DFT results

According to PBEsol on HSE06 geometries, a Li–Sn defect pair (LiGa–SnGa) in β-gallium sesquioxide (charge +1, spin 1, on the Ga site with 4 O at a mean 1.84 Å and the Ga site with 6 O at a mean 2.00 Å, about Cs symmetry, nucleus: Sn with 6 O at 2.01 to 2.12 Å, part of the defect, 4.49 Å from the atom with the most spin) (remark: the isotropic part lacks core polarization) has a Fermi contact term of the ¹¹⁹Sn hyperfine interaction of 5.25 MHz and an anisotropic ¹¹⁹Sn hyperfine coupling constant b (A∥ = a + 2b) of -0.14 MHz.